When MnInAlS4 (I-4) is calculated with r²SCAN, the hole effective mass mh* in the (001) plane is 2.8 m_e and the hole effective mass along c is 1.7 m_e.
We ran r²SCAN on CsVOF4 (Pnma, no. 62) and found that its hole effective mass along the a axis is 7.2 m_e and its b-axis hole mass mh,b is 18 m_e.